DFT results

TaNb3B3C in Cm by r²SCAN -> average nearest-neighbor distance around B (CN = 2) 1.862 Å, average nearest-neighbor distance around C (CN = 2) 1.854 Å
yttrium lutetium gallium boride Y3LuGaB3 in Cm by r²SCAN -> average nearest-neighbor distance around B (CN = 2) 1.958 Å